| Formula | Symmetry | System | Theory | net magnetization [μ_B/atom] |
|---|---|---|---|---|
| Zn2EuSi2 | Fmmm | - | HSE06 | 1.4 |
| KIrF6 | R-3m | (11-20) surface, 3.8 Å film | LDA | 0.2 |
| Pd5V (010) surface | Cmmm | 17.1 Å thin film | r2SCAN | 0.2 |
| MnScSi | - | slab cut parallel to the (100) plane, slab thickness of about 8 Å, surface indexed in the ordered cell | HSE06 | 1.0 |